Calculated properties

When PrRh2B2C [I4/mmm, No. 139] is calculated with DFT-r2SCAN, the nearest neighbours (B–C) is 1.50 Å, the nearest neighbours (Rh–B) is 2.21 Å and the nearest neighbours (Pr–C) is 2.73 Å. We ran r²SCAN+rVV10 on C8H10N6O5 [P21] and found that its mean Bader charge (C) is 0.68 e, its mean Bader charge (H) is 0.25 e, its mean Bader charge (O) is -0.66 e and its mean Bader charge (N) is -0.77 e.